First-principles data

Ti3Hf3C2N3 in P2_1/m, no. 11
functional: r²SCAN
G-modulus: 154 GPa
Young's modulus of elasticity: 377 GPa

Co4CsO8 in P6_3/mmc, no. 194
functional: r²SCAN
G-modulus: 19 GPa
Young's modulus of elasticity: 52 GPa